Computed values

- Cs<sub>3</sub>MnZr<sub>7</sub>Cl<sub>20</sub> (R-3c): r2SCAN+rVV10 m<sub>e</sub>* along c 40 mₑ
- Na<sub>4</sub>Pd<sub>3</sub>O<sub>8</sub> (R-3m): r²SCAN m<sub>e</sub>* (∥ ab) 1.5 mₑ, m<sub>e</sub>* along c 2.6 mₑ
- Ca<sub>5</sub>P<sub>3</sub>H (P6<sub>3</sub>/mcm): r²SCAN m<sub>e</sub>* (∥ ab) 1.9 mₑ, m<sub>e</sub>* along c 0.65 mₑ
- Pb<sub>2</sub>HgO<sub>2</sub>BrCl (Cm): r²SCAN electron effective mass at 14° from the c axis 0.92 mₑ, conduction-band effective mass normal to that direction 0.52 mₑ